DFT results

r²SCAN ΔSCF on r²SCAN+rVV10 geometries predicts that a C atom (in CH3AlCl; bonded to 3 H and Al) of the adsorbed product of the step N-H* + AlMe2Cl → N-AlMeCl* + CH4 on β-Si3N4 (0001) facet functionalized with NH2 at 6.0/nm² and NH at 6.0/nm² (coverage 0.67 per nm²) (remark: not checked against measurements; the product may have lower forms) has a shift in C 1s binding energy from that of C bonded to 3 H and Al in gas-phase dimethylaluminum chloride (DMAC) of -2.58 eV, an initial-state part of the C 1s shift (relative to C bonded to 3 H and Al in gaseous AlMe2Cl) of -1.47 eV and a final-state (screening) part of the C 1s shift (relative to C bonded to 3 H and Al in gaseous AlMe2Cl) of -1.11 eV.